Simulation summary

We ran PBE0 on AcYO3 (space group Pnma) and found that its net magnetic moment μ is 0.00 Bohr magnetons per atom.

We ran r2SCAN0 on Ba2Hg(BO3)2 (space group C2/m) and found that its formation enthalpy is -2.50 eV atom⁻¹.

When V6NbTa3Ge2 (space group P3m1) is calculated with r²SCAN, the bulk elastic modulus is 197 GPa.

We ran r2SCAN+rVV10 on the (10-1) surface of Cs2TeSeS (space group Cc) and found that its surface energy σ is 0.32 J m⁻².

We ran the Bethe-Salpeter equation (on r2SCAN's bands) on B3P3H12F4 (space group P1) and found that its lowest singlet exciton binding energy from the Bethe–Salpeter equation is 1.925 eV, its energy offset ΔE of the lowest optically bright exciton from the lowest singlet state is 0.000 meV, its energy difference ΔE between the first non-dark singlet state and the lowest singlet state is 0.000 meV, its total oscillator strength f_tot of the first bright exciton is 3.68 per nm³, its oscillator strength of the first bright exciton along its strongest polarization direction is 11.1 per nm³ and its energy of the lowest singlet exciton relative to the lowest triplet is 755.4 meV.

We ran r2SCAN+rVV10 on Si3As4O12 (space group R3c) and found that its net magnetic moment μ is 0.00 Bohr magnetons per atom.

When the GeTe2O6(001) surface (space group P21/c) is calculated with r2SCAN+rVV10, the surface energy σ is 0.97 J m⁻².

We ran Boltzmann equation in r2SCAN on CdCu2GeTe2S2 (space group C2) and found that its off-diagonal fraction κOD/κL at 300 K (BTE, r2SCAN) is 2.06 %, its κL,max/κL,min at 300 K (r2SCAN, BTE) is 1.13, its lattice thermal conductivity along the least conductive direction at 300 K (BTE, r2SCAN) is 3.46 W/(m·K), its r2SCAN Boltzmann-equation mean phonon linewidth relative to frequency at 300 K is 2.35 % and its r2SCAN direction-averaged lattice thermal conductivity κL at 300 K is 3.7 W/(m·K).

We ran r2SCAN+U on Cr3LaO6 (space group Cmcm) and found that its energy of the lowest non-ferromagnetic order relative to the ferromagnetic state is -41 meV per magnetic atom.

We ran r2SCAN+U on VO2F (space group Cmcm) and found that its mean atomic volume is 13.8 Å^3/atom.

We ran HSE06 on Cd3Hg3RbGeAs3S12 (space group R3) and found that its calculated electronic band gap is 2.62 eV.

When AgSi2P3 (space group Imm2) is calculated with HSE06, the calculated electronic band gap is 0.33 eV.

When Pt3SeS2 (space group P42/mmc) (temperature: 900, bands: hse06, carriers: holes, doping: 19) is calculated with AMSET without the carriers' screening of phonons (r2SCAN's bands fitted to HSE06's, with spin-orbit coupling), the Seebeck coefficient calculated with AMSET at 900 K and a hole concentration of 10¹⁹ cm⁻³ is 539 μV K⁻¹.

We ran r²SCAN on the ordered W0.75Mo0.25(111) surface (space group Pm-3n) and found that its surface energy σ is 3.73 J m⁻².

When the Sn2In4ZnCdAs8(30-2) surface (space group C2) is calculated with r2SCAN+rVV10, the surface energy σ is 0.73 J m⁻².

When the (11-23) surface of Ir3Si2 (space group R-3c) is calculated with r²SCAN, the vacuum work function is 5.03 eV.